DFT results

According to r2SCAN+rVV10, a surface O atom (bonded to Si, and to Si of the adsorbate; accepting an H bond from O; 1.2 Å below the adsorbate-free surface's top heavy atom) beside reacted SiH2 (inserted into a surface Si-O bond) on a-SiO2 (4.1 OH/nm²) (coverage 0.69 per nm²) (remark: one small patch, and a learned potential made the glass; the surface is metastable, as it has a lower form; other products may be lower) has an internuclear distance of the oxygen-silicon bond of 1.63 Å, a distance from surface O to the bonded Si atom of the adsorbate of 1.67 Å and a d(H···A) of the H-bond accepted from O of 1.85 Å.